* monoclinic NiIr2 (C2/m): r²SCAN computed Eg^SOC 0.00 eV
* orthorhombic Hf2PdPt (Pmn21): r²SCAN computed Eg^SOC 0.00 eV
* orthorhombic Cu14AuAs (Amm2): r²SCAN computed Eg^SOC 0.00 eV
* tetragonal LiSrMgAu2 (I-4m2): r²SCAN computed Eg^SOC 0.00 eV
* rhombohedral Na4CoIr3S8 (R-3m): HSE computed Eg^SOC 1.64 eV
* hexagonal ScHfPt4In2 (P-6m2): r²SCAN computed Eg^SOC 0.00 eV
* tetragonal Sr2AuGa3Sn4 (P-4m2): r²SCAN computed Eg^SOC 0.00 eV
* trigonal LaAcAg2Ge2 (P-3m1): r²SCAN computed Eg^SOC 0.00 eV